Formula & Space group & System & Theory & Remark & Result \\
\hline
(100)-oriented Sc$_2$Zn surface & No. 62 & thickness t = 9.2 Å & DFT-r2SCAN & - & E$_{vac}$ − E$_F$ 2.9 eV \\
RhPdCuIn & No. 216 & Ag$_{\mathrm{Rh}}$, 1 out of 8 & DFT-r2SCAN & doubtful & ΔE$_{sub}$ 0.8 eV \\